| compound | symmetry | case | method | remark | result |
|---|---|---|---|---|---|
| La3Pt4 | R-3, #148 | r²SCAN geometry | r²SCAN + spin-orbit coupling | - | ballistic conductance per area (across the (0001) plane) 0.306 ×10¹⁵ S/m²; ballistic conductance per area (across the (10-10) plane) 0.195 ×10¹⁵ S/m²; ballistic conductance per area (across the (11-20) plane) 0.193 ×10¹⁵ S/m²; ballistic conductance per area (across the (10-11) plane) 0.287 ×10¹⁵ S/m² |
| amorphous In-Ga-Zn-O (In:Ga:Zn = 1:3:6) | - | 11 non-hydroxyl O atoms (those within 4 Å of the defect) at interstitial H (charge +1; as a hydroxyl; nearest metals Zn at 2.5 Å, Zn at 2.5 Å, In at 2.7 Å, Ga at 2.9 Å and Zn at 3.0 Å) | r2SCAN | not checked against measurements; a learned potential made the glass; the structure isn't a minimum in HSE06; without the cell's charged background, about 0.2 eV higher per unit of positive charge | mean initial-state O 1s binding-energy shift (relative to the same atoms without the defect) 0.12 eV |
| an O vacancy in amorphous In-Ga oxide (In:Ga = 1:1) | - | 180-atom sample no. 1, Fermi level at the conduction band minimum, against ½O2 | r2SCAN | a learned potential made the glass; not checked against measurements | lowest formation energy plus long-range migration barrier (charge +2) 2.94 eV |
| free pair of neutral antimony and gold atoms | - | sign convention: + for a positive Au end, state: lowest found | scalar-relativistic r²SCAN | - | dipole moment (0.4 Å apart) -1.15 D; dipole moment (0.45 Å apart) 2.43 D; dipole moment (0.5 Å apart) 2.15 D; dipole moment (0.6 Å apart) -1.25 D; dipole moment (0.7 Å apart) -2.35 D; dipole moment (0.8 Å apart) -2.76 D |
| clean (010)-oriented NiSi surface (Pnma convention, b shorter than a and c) | - | C atom (in C4H10Al; bonded to 2 H, C and Al, and to Ni of the surface) of reacted AlEt3 (split into C4H10Al (on Ni) and C2H5 (on Si)), adsorbed at a surface density of 0.89 × 10¹⁴ per cm² | r²SCAN ΔSCF on r²SCAN+rVV10 geometries | its lab check passed, but had no case like this; the thin slab distorts; the surface is metastable, as it has a lower form; other products may be lower | core-level C 1s binding energy (from the Fermi level, calibrated to one measured line) 283.68 eV |
| rock-salt TiN | Fm-3m | Au on Ti's site next to a vacancy of Ti, in the lowest form on its migration path | PBEsol | not checked against measurements | relaxation volume 7.5 Å³ |
| gallium-doped wurtzite Al0.75Sc0.25N (50% of cation sites) | - | zero stress, one Ga24Sc12Al12N48 special quasirandom structure (SQS) | r2SCAN | the same calculation in HSE06 missed its lab check | computed band gap (counting any defect levels) 3.31 eV |
| V_O near the Al2O3/Al0.25Ga0.75N(0001) interface | - | interface 2, Al0.25Ga0.75N (000-1) (N face)/amorphous Al2O3, d = 1.1 Å into the Al2O3 | TASK | one site in one model; a metastable level in HSE06; the glass itself may hold the carrier; the defect moves or rebonds away from this site; the same calculation in HSE06 missed its lab check | transition level above valence band of Al0.25Ga0.75N (+1/0) 0.97 eV |
| the gas-phase ion-pair formation e⁻ + MnMe(CO)2 → MnMe(CO)⁻ + CO⁺ + e⁻ | - | - | r²SCAN-D4//ωB97X-D3(BJ) | not checked against measurements | thermochemical threshold energy at 0 K 14.01 eV |
| *TaI5 + *SiCl3 → *TaI4 + *SiCl3I on Si-terminated TaSi2(10-12) | - | - | harmonic transition-state theory on rev-vdW-DF2 | this method missed its lab check on barriers; the barrier may be far too high, as the path may not begin at the reactant's lowest pose; only an estimate, as no saddle converged; further bonds break past the saddle | log10 of the forward rate constant in s⁻¹ (200 °C, per site at unit coverages) 3.3; log10 of the forward rate constant in s⁻¹ (300 °C, per site at unit coverages) 4.9; log10 of the forward rate constant in s⁻¹ (400 °C, per site at unit coverages) 6.0; log10 of the backward rate constant in s⁻¹ (300 °C, per site at unit coverages) 5.8 |
| ZrO2:Al,Ta (6.25 and 6.25 cat%, respectively) in the monoclinic P21/c phase | - | εxx = εyy = +2% referred to the polar phase's (001) plane, this phase's own lowest-energy orientation, one SQS realization, Zr28Al2Ta2O64 | PBEsol | not checked against measurements | computed band gap (counting any defect levels) 3.56 eV |
| gas-phase dissociation Bi(vinyl) → Bi + C2H3 | - | - | r²SCAN-D4//ωB97X-D3(BJ) | not checked against measurements | bond dissociation energy at 0 K 2.04 eV |
| vapor-phase conversion of IrF6 and SiH2Cl2 into IrClF5 and SiH2ClF by exchange of ligands | - | - | ωB97X-D3(BJ) | - | Ir-F distance (reacting bond in the first reactant) 1.83 Å; Ir-F Mayer bond order (reacting bond in the first reactant) 0.96; Hirshfeld charge on the Ir in the first reactant 0.87 e; Si-Cl distance (reacting bond in the second reactant) 2.04 Å; Si-Cl Mayer bond order (reacting bond in the second reactant) 1.18; Hirshfeld charge on the Si in the second reactant 0.35 e |
| initially bare monoclinic HfO2(-111), after adsorbing 3.1 HF per nm² | - | 1.31 nm² cell | r²SCAN+rVV10 | a rebuilt layer, which a real surface needn't reach; from a provisional projection | mean ICOHP of the intact back bonds to Hf before the modification (surface O bonded to 1 H of the added atoms) -6.37 eV; mean ICOHP of the intact back bonds to Hf after the modification (surface O bonded to 1 H of the added atoms) -4.44 eV |
| subsurface interstitial S under the Si-terminated CoSi2(111) surface | - | 2.0 S atoms/nm², most stable site up to 2.58 Å deep | BEEF-vdW on rescaled rev-vdW-DF2 geometries | the same calculation in rev-vdW-DF2 missed its lab check on pure metals; the thin clean slab is slightly more stable with its upper planes slid; metastable, as a structure with a displaced host atom lies over 1 eV lower | absorption energy (S taken from gaseous H2S minus H2, negative if exothermic) 3.37 eV; energy relative to S on the surface 4.37 eV |
| bare Ru(0001) slab | - | Hf(NO3)4 adsorbed on a full inhibitor layer of butanethiol (bound by BuSH → C4H9S* + ½ H2; 5.7 per nm²), less one molecule per cell,, surface cell area 1.57 nm², p = 10 Pa | transition-state theory on r²SCAN+rVV10 | not checked against measurements; the adsorbed precursor is ionized, so this holds only at about one per cell; with estimated vibrations | log10 of the equilibrium fractional coverage by the intact molecule, ignoring reactions (250 °C) -4.7 |
| bare Mo(110) slab | - | MoO2Cl2 adsorbed on a full inhibitor layer of butylphosphonic acid (bound by BuPO3H2 → PC4H10O3* + ½ H2; 5.9 per nm²), less one molecule per cell,, in-plane cell area 1.54 nm² | rev-vdW-DF2//r²SCAN+rVV10 | not checked against measurements; the adsorbed precursor has a lower state, perhaps behind a barrier; the adsorbed precursor is ionized, so this holds only at about one per cell; the reference layer relaxed to a lower form | molecular adsorption energy (negative if bound) -0.96 eV |
| the 180° domain wall on (010) in polar orthorhombic (Pca21) ZrO2 | - | with the tetragonal pattern reversed and the polar layers in register, which is locally Pbca, at -2% biaxial strain across the polar axis | HSE06 on r²SCAN+rVV10 geometries | not checked against measurements | computed band gap (of a single domain, on the supercell's k-mesh) 5.51 eV; computed band gap (with the walls, on the supercell's k-mesh) 5.48 eV; valence band edge relative to a single domain's -0.01 eV; conduction band edge relative to a single domain's -0.04 eV |
| gas-phase addition of SiH4 to MoOF4 to form MoH(SiH3O)F4 | - | - | ωB97M-V//ωB97X-D3(BJ) | not checked against measurements | reaction enthalpy at 298 K 40.3 kJ/mol; Gibbs energy of reaction at 100 °C and 1 bar 90.8 kJ/mol; Gibbs energy of reaction at 200 °C and 1 bar 104.8 kJ/mol; Gibbs energy of reaction at 300 °C and 1 bar 118.8 kJ/mol; Gibbs energy of reaction at 400 °C and 1 bar 132.6 kJ/mol |
| trigonal yttrium oxide fluoride | - | B_F defect | HSE06 | - | distance from the B atom to its nearest neighbour, Y (charge -4) 2.20 Å; displacement of the B atom from the lattice site (charge -4) 0.01 Å |
| alpha-aluminum(III) oxide | R-3c, #167 | V_Al–Cl_O complex, charge +1, spin 1/2, about C1 symmetry, nucleus: Cl with 1 O at 1.67 Å and 2 Al at 2.55 to 2.57 Å, part of the defect, 2.26 Å from the atom with the most spin | DD-PBE0 on HSE06 geometries | the ground state is unsure | quadrupole coupling eQVzz/h of ³⁵Cl -107 MHz; net spin on the atom (in its Voronoi cell) 0.165 electrons |
| diamond cubic Si | Fd-3m | Co on Si's site, net spin 2 μB at charge -1 and 3 μB at charge -2 | DD-r²SCAN | from an extrapolated curve; such barriers missed their lab check, and real ones can be far lower | classical capture barrier from the configuration-coordinate curves (hole capture at charge -2) 1.56 eV |
| amorphous In-Ga-Zn-O (In:Ga:Zn = 5:1:6) | - | Zn atom (bonded to 4 O; 3.62 Å from the defect) at an O vacancy (charge 0; the missing O was bonded to 2 In, 1 Ga and 1 Zn; nearest metals Ga at 1.6 Å, In at 1.8 Å, Zn at 2.3 Å, In at 2.7 Å and In at 3.5 Å) | r2SCAN | such values missed their lab check; a learned potential made the glass | quadrupole coupling C_Q of ⁶⁷Zn -20.3 MHz; field-gradient asymmetry η 0.64 |
| Ca-substituted polar orthorhombic HfO2 with Ca on 3.12% of cation sites and 1.56% of the O sites vacant to compensate it | - | (001) layer under equibiaxial strain of +1%, one Hf31CaO63 special quasi-random cell, domain-wall-free switching through Pbcm with oxygen displaced across the cation layers | LDA | the same calculation in r2SCAN+rVV10 missed its lab check; real films switch at far lower fields | intrinsic coercive field from the path's steepest slope (forward) 18.6 MV/cm; intrinsic coercive field from the path's steepest slope (backward) 18.6 MV/cm |
| Zr adatom on freestanding h-BN (monolayer) with a four-atom pore, made by removing one N and its three neighbours, with all 6 rim atoms replaced by O | - | adatom binding site, substrate supercell of 68 atoms | HSE06+rVV10 on r²SCAN+rVV10 geometries | - | highest filled level relative to the vacuum (on the atom's side) -2.00 eV; lowest empty level relative to the vacuum (on the atom's side) -1.55 eV |
| 4H-carborundum | P63mc, #186 | P_Si–O_C complex, 4H polytype, charge +2, spin 1/2, on the hexagonal site of C and the quasi-cubic site of Si, about Cs symmetry, nucleus: Si with 4 C at 1.86 to 1.91 Å, 2.9 Å from the atom with the most spin, mean of 2 alike | PBEsol on HSE06 geometries | the isotropic part lacks core polarization | isotropic ²⁹Si hyperfine coupling a -36.6 MHz; axial ²⁹Si hyperfine coupling b (A∥ = a + 2b) -3.88 MHz |
| CH2CCHC(CH2)OH surface species on ScSi(010) with Sc and Si in the topmost layer (axis lengths c < a < b) | - | - | r²SCAN+rVV10//rev-vdW-DF2 | the same calculation in rev-vdW-DF2 missed its lab check on binding energies | harmonic free energy of adsorption at 10 Pa (200 °C) -1.82 eV; harmonic free energy of adsorption at 10 Pa (300 °C) -1.53 eV; harmonic free energy of adsorption at 10 Pa (400 °C) -1.24 eV |
| rupture of the silicon–oxygen bond of the low-k organosilicate model compound Si(CH3)(OH)2-OSi(OH)3 by the combined action of HF and H3O⁺ in an aqueous medium | - | 3 additional explicit water molecules, 1 M preassociated etchant, alternative associative pathway, not the lowest path found | r²SCAN-D4/SMD//B3LYP-D4 | this method missed its lab check | Gibbs energy barrier at 25 °C (largest rise from the reactants or any minimum reached first) 60.0 kJ/mol |
| hexagonal lanthanum sesquioxide | - | Sn_La defect | r²SCAN with HSE06 band edges | r2SCAN misplaces the host's 4f levels; the host's gap may be too narrow; this method missed its lab check | transition level above valence band (+1/-1) 2.90 eV; transition level below conduction band (+1/-1) 2.39 eV |
| amorphous TiO2 with 4.1 OH per nm² | - | reaction butanal → butanal* (bound by its C and its O), 1.46 nm² cell, gas at 10 Pa | transition-state theory on optB88-vdW//r²SCAN+rVV10 | r2SCAN+rVV10 missed its lab check on sticking probabilities; one patch of a glass that a learned potential made; the product can fall back, so it assumes a further step that takes 1 s; with estimated vibrations | log10 of the net rate per site in s⁻¹, ignoring competing reactions (150 °C) -7.7; log10 of the net rate per site in s⁻¹, ignoring competing reactions (250 °C) -8.7; log10 of the net rate per site in s⁻¹, ignoring competing reactions (350 °C) -9.6; log10 of the net rate per site in s⁻¹, ignoring competing reactions (450 °C) -10.2 |
| Ga2O3 (amorphous) | - | O atom (bonded to 3 Ga at 1.83 to 1.98 Å) (the lower in coupling of 2 such), quenched, defect-free, sample ID 1 | r²SCAN with semicore states | such values missed their lab check; a learned potential made the glass | quadrupole coupling C_Q of ¹⁷O 5.51 MHz |
| splitting of a free PtF2 molecule into neutral PtF and F fragments | - | - | CCSD(T)//ωB97X-D3(BJ) | not checked against measurements | bond dissociation energy at 0 K 4.59 eV |